At the DFT-LDA level, a neutral Te-on-Se antisite (Te_Se) (site 2 of 2) in Ge₆S₃Se₂Te (Cm, No. 8) (supercell size: 36 atoms, reference: pure elements) (remark: doubtful: it includes the strain energy of another functional's geometry) shows a formation energy of 0.5 eV.
According to HSE06 hybrid DFT, a neutral vacant P site (Va_P) (7-fold site) in SrMg₅P₄ (strontium magnesium phosphide) (P3̄m1, No. 164) (supercell of 40 atoms) (remark: doubtful: the k-mesh, or the interpolation on it, may be too coarse) has a calculated widest gap near the Fermi level of 0.952 eV, a calculated gap between filled and empty levels of 0.000 eV, a net spin moment of the cell of 0.500 μB and a largest spin moment on one atom of 0.017 μB.
At the r2SCAN meta-GGA level, Cr substituting for Hf in AlB2-type HfB2 (P6/mmm) (1 in 8) shows a lattice constant a of 3.119 Å, a lattice constant c of 3.449 Å, a mean distance from the doped site to its 12 nearest neighbours of 2.474 Å and a change in volume per atom of -1.755 %.
At the PET-MAD-S 1.6 (machine-learned potential) level, the Ca-Ta-Ir compound CaTaIr (P4/nmm, No. 129) shows a shear modulus (Hill average) of 34.16 GPa, a Young's modulus (Hill average) of 90.06 GPa, an elastic constant C11 of 161.7 GPa, an elastic constant C12 of 71.24 GPa, an elastic constant C13 of 47.53 GPa and an elastic constant C33 of 109.6 GPa.
According to WC, a (112̄0) slab of Ba-Pt-Pd-Ga compound Ba₂PtPdGa₆ (R3̄m, No. 166) (thickness t = 9.8 Å) (remark: doubtful: the cell's symmetry or starting geometry may have kept it from a lower structure) has a density of states within about 0.2 eV of the Fermi level of 0.439 states/eV per atom.
At the r2SCAN meta-GGA level, a neutral O vacancy (site 4 of 7) in Cd3Zn4O7 (Cm) (28-atom cell, from the pure elements) shows a formation energy of 3.1 eV.
At the PBEsol+D3(BJ) level, the (100) surface of Au3In4Sn2 (I-4m2) (9.3 Å film) shows a work function of 4.3 eV.
According to EAM (force field), the Pd-Cu compound Pd₃Cu (P6₃/mmc, No. 194) has a bulk modulus of 174 GPa.
At the r2SCAN meta-GGA level, an Y atom occupying an Ag lattice site (Y_Ag) in L12 AgPt₃ (25% Y doping) shows a lattice constant a of 4.004 Å, a mean distance from the doped site to its 12 nearest neighbours of 2.858 Å and a change in volume per atom of 2.718 %.
According to ωB97X, Te substituting for I in PtBr2I2 (Cmmm) (1 in 10) has a net spin moment of the cell of 1 μB and a largest spin moment on one atom of 0.678 μB.
According to HSE06 hybrid DFT, the Sr-Ca-Bi compound SrCa₈Bi₆ (R3̄, No. 148) has a calculated smallest direct gap of 0.922 eV and a hole mass (harmonic mean over directions) of 0.201 m_e.
At the DFT (PBEsol) level, Ga substituting for Pt in CoPt3 (Pm-3m) (1 in 24) shows a lattice constant a of 3.827 Å, a mean distance from the doped site to its 12 nearest neighbours of 2.694 Å and a change in volume per atom of -0.255 %.
According to HSE06 hybrid DFT, Zn₅MgS₄Se₂ (P3m1, No. 156) has a calculated widest gap near the Fermi level of 2.800 eV and a calculated gap between filled and empty levels of 2.800 eV.
According to r²SCAN+D3(BJ), a Te atom occupying a Br lattice site (Te_Br) in BaH₅O₃Br (P4/nmm, No. 129) (1/4 substitution) has a net spin moment of the cell of 1 μB.
According to mBEEF, a Ba atom occupying a Mg lattice site (Ba_Mg) in MgVI₄ (magnesium vanadium iodide) (R3̄m, No. 166) (1/4 substitution) has a net spin moment of the cell of 12 μB and a largest spin moment on one atom of 2.739 μB.
According to MACE-MPA-0 (machine-learned potential), a neutral Cu-on-Co antisite in CoCuAl6 (Pmmm) (32-atom cell, from the pure elements) has a formation energy of 0.7 eV.
According to DFT (PBEsol), a (001) slab of La-Fe-Al compound LaFeAl₄ (Pmma, No. 51) (thickness t = 20.7 Å) has a work function of 3.2 eV.
At the DFT (PBEsol) level, a neutral La interstitial in La3W2N6 (I4/mmm) (33-atom cell) shows a density of states within about 0.4 eV of the Fermi level of 0.337 states/eV per atom.
According to vdW-DF-cx, a (001) thin film of Rh-Ni compound Rh₂Ni₃ (approx. thickness: 13 Å, orientation: {110} (parent cubic basis)) has a work function of 4.4 eV.
According to r2SCAN meta-GGA, ordered Hf₀.₅Zr₁.₅Ti₂Al₃ (Imm2, No. 44) has a density of states within about 0.4 eV of the Fermi level of 0.601 states/eV per atom and an energy of mixing from Hf2Ti2Al3 and Zr2Ti2Al3 in the P6/mmm structure of 0.575 meV/atom.
At the optB88-vdW level, the Mg-Pd-Bi compound Mg₂PdBi (P4/mmm, No. 123) shows a density of states within about 0.4 eV of the Fermi level of 0.360 states/eV per atom.
According to DFT (PBEsol), a Ni atom occupying a Zn lattice site (Ni_Zn) (8-fold site) in Ca-Zn compound Ca₅Zn₃ (Fmmm, No. 69) (1/12 substitution) has a density of states within about 0.4 eV of the Fermi level of 0.860 states/eV per atom.
At the SevenNet-0 (machine-learned potential) level, GdTi2Ir2 (Fmmm) (remark: doubtful: it relaxed to a cell whose proportions differ from the given one's by over 8%) shows a shear modulus (Hill average) of 34.47 GPa, a Young's modulus (Hill average) of 95.84 GPa, an elastic constant C11 of 186.0 GPa, an elastic constant C12 of 126.9 GPa, an elastic constant C13 of 124.3 GPa and an elastic constant C33 of 189.6 GPa.
At the HSE06+D3 level, a nanosheet of TeP₂O₆F₂ (P3̄, No. 147) (1-layer) shows a mean distance to the nearest neighbour of 1.575 Å, a height between the outermost atoms of 6.412 Å and a lattice constant a of 5.165 Å.
According to HSE06 hybrid DFT, La₅NO₂Se₂S₂ (C2/m, No. 12) (remark: doubtful: it includes the strain energy of another functional's geometry) has an energy of mixing from La5NO2S4 and La5NO2Se4 in the C2/m structure of -3.044 meV/atom.
According to r2SCAN meta-GGA, a Ga atom occupying a Ge lattice site (Ga_Ge) in FeCu₂GeSe₄ (Fmm2, No. 42) (1/4 substitution) has a density of states within about 0.4 eV of the Fermi level of 0.402 states/eV per atom, a spin polarisation near the Fermi level of -1.64 %, a net spin moment of the cell of 0.135 μB and a largest spin moment on one atom of 3.417 μB.
At the r²SCAN+D3(BJ) level, neutral H at an interstitial site (Hᵢ) in K₃Cu₂O₄ (potassium copper oxide) (Cmcm, No. 63) (supercell of 36 atoms) shows a net spin moment of the cell of 3 μB and a largest spin moment on one atom of 0.571 μB.
According to HSE06 hybrid DFT, the (11-20) surface of Hf2CSi (P63/mmc) (4.9 Å film) has a work function of 3.2 eV.
At the TASK level, a neutral Hf-on-vanadium antisite (Hf_V) (4-fold site) in HfV₆P₄ (hafnium vanadium phosphide) (P6̄m2, No. 187) (supercell of 33 atoms) shows a density of states within about 0.4 eV of the Fermi level of 0.731 states/eV per atom.
At the PET-MAD-S 1.6 (machine-learned potential) level, MgTi2C (R-3m) shows a lowest optical phonon at the zone centre (negative if imaginary) of 141.2 cm⁻¹.
According to HSE06 hybrid DFT, ordered Sc₀.₄Ga₀.₄Al₀.₂N (C2/m, No. 12) has a lattice constant a of 10.02 Å, a lattice constant b of 3.028 Å and a lattice constant c of 7.430 Å.
According to vdW-DF-C09, Fe₃LaCaSrO₉ (P3m1, No. 156) has a net magnetic moment of 0.7 μB/atom.